At the GGA-PBEsol level, orthorhombic La4CoBiSb (Amm2) (+3% uniaxial strain along [100], other dimensions held) shows a theoretical band gap of 0.00 eV.

According to r²SCAN-L, rhombohedral Li2CaPbCl6 (R3) (+3% uniaxial strain along [0001]) has a theoretical band gap of 4.55 eV.